Calculated properties

At the r²SCAN level, lanthanum silver tin sulfide (La3AgSnS7) [#173] (at 600 K) shows a grain-interior phonon thermal conductivity parallel to a at 100 nm grain size of 0.65 W/mK, a lattice thermal conductivity κL of an individual 100 nm crystallite along the b axis of 0.65 W/mK and a grain-interior phonon thermal conductivity parallel to c at 100 nm grain size of 1.0 W/mK.
According to r²SCAN, barium metatantalate [#12] (at 600 K) has a grain-interior phonon thermal conductivity parallel to a at 100 nm grain size of 1.6 W/mK, a lattice thermal conductivity κL of an individual 100 nm crystallite along the b axis of 3.0 W/mK and a grain-interior phonon thermal conductivity parallel to c at 100 nm grain size of 1.3 W/mK.
At the r²SCAN level, strontium zinc oxysulfide [#36] (at 300 K) shows a grain-interior phonon thermal conductivity parallel to a at 100 nm grain size of 4.0 W/mK, a lattice thermal conductivity κL of an individual 100 nm crystallite along the b axis of 2.5 W/mK and a grain-interior phonon thermal conductivity parallel to c at 100 nm grain size of 4.3 W/mK.
At the r²SCAN level, copper hafnium selenide (Cu4HfSe4) [#121] (at 300 K) shows a grain-interior phonon thermal conductivity parallel to a at 100 nm grain size of 1.5 W/mK, a lattice thermal conductivity κL of an individual 100 nm crystallite along the b axis of 1.5 W/mK and a grain-interior phonon thermal conductivity parallel to c at 100 nm grain size of 1.1 W/mK.
At the r2SCAN+rVV10 level, zinc indium gallium telluride (ZnInGaTe4) [#82] (at 600 K) shows a grain-interior phonon thermal conductivity parallel to a at 100 nm grain size of 1.6 W/mK, a lattice thermal conductivity κL of an individual 100 nm crystallite along the b axis of 1.6 W/mK and a grain-interior phonon thermal conductivity parallel to c at 100 nm grain size of 1.2 W/mK.
According to r2SCAN+rVV10, MgZnTe2 [I-42d] (at 300 K) has a grain-interior phonon thermal conductivity parallel to a at 100 nm grain size of 4.1 W/mK, a lattice thermal conductivity κL of an individual 100 nm crystallite along the b axis of 4.1 W/mK and a grain-interior phonon thermal conductivity parallel to c at 100 nm grain size of 3.9 W/mK.
At the r²SCAN level, Cs2TiI6O18 [#148] (at 300 K) shows a grain-interior phonon thermal conductivity parallel to a at 100 nm grain size of 0.85 W/mK, a lattice thermal conductivity κL of an individual 100 nm crystallite along the b axis of 0.85 W/mK and a grain-interior phonon thermal conductivity parallel to c at 100 nm grain size of 1.0 W/mK.
According to r2SCAN+rVV10, ordered ZnTe0.5Se0.5 [#160] (at 300 K) has a grain-interior phonon thermal conductivity parallel to a at 100 nm grain size of 6.3 W/mK, a lattice thermal conductivity κL of an individual 100 nm crystallite along the b axis of 6.3 W/mK and a grain-interior phonon thermal conductivity parallel to c at 100 nm grain size of 5.3 W/mK.